r²SCAN+rVV10 predicts that trigonal SrAs2O6 [P-31m] has a mean atomic volume of 12.3 A^3/atom.

DFT (r2SCAN) predicts that triclinic NaF2(BF4) [P-1] has a computed band gap of 4.13 eV.